Simulation summary

GaAlB₂N₄ (space group Imm2, orthorhombic)
functional: DFT-LDA
volume: 11.0 A^3/atom

AlB₇P₈ (space group Pmm2, orthorhombic)
functional: optB88-vdW
volume: 17.3 A^3/atom

In2O (space group Pn-3m)
functional: DFT-LDA
average DOS within approximately ±0.2 eV of the Fermi level: 0.494 states/eV per atom

SnGeSi₂O₈ (space group Pmmm, orthorhombic), under uniaxial strain of +1% in the [010] direction
functional: rigid-ion Morse (force field)
volume: 9.5 A^3/atom